DFT results

According to one-shot HSE06 on r²SCAN+rVV10 orbitals and geometries, a free-standing (100) film of 6 cation layers cut from β (C2/m) Ga2O3 (indexed on a 12.2 × 3.0 × 5.8 Å cell, 2×1 cell, with 2 H2O taken up on each face per 35 Å² cell) (remark: not checked against measurements) has an energy relative to the bulk β (C2/m) phase and free H2O at 0 K of 10.3 meV per cation.